We ran detailed balance with unit sticking on rev-vdW-DF2 on MoCl4 on Mo(110) (remark: this method missed its lab check on binding energies; some starts fell apart, so it may be short-lived) and found that its log10 of the desorption rate constant in s⁻¹ (200 °C) is -42.1, its log10 of the desorption rate constant in s⁻¹ (300 °C) is -31.6 and its log10 of the desorption rate constant in s⁻¹ (400 °C) is -24.3.

We ran detailed balance with unit sticking on RPBE//rev-vdW-DF2 on CHCCHCCHCHO on Ru(0001) (remark: the same calculation in rev-vdW-DF2 missed its lab check on binding energies) and found that its log10 of the desorption rate constant in s⁻¹ (200 °C) is -23.7, its log10 of the desorption rate constant in s⁻¹ (300 °C) is -15.8 and its log10 of the desorption rate constant in s⁻¹ (400 °C) is -10.3.

When Mo(C6H6)2* on the Si-terminated hexagonal MoSi2(10-11) surface is calculated with detailed balance with unit sticking on optB88-vdW//rev-vdW-DF2 (remark: the same calculation in rev-vdW-DF2 missed its lab check on binding energies), the log10 of the desorption rate constant in s⁻¹ (200 °C) is 2.9, the log10 of the desorption rate constant in s⁻¹ (300 °C) is 5.2 and the log10 of the desorption rate constant in s⁻¹ (400 °C) is 6.8.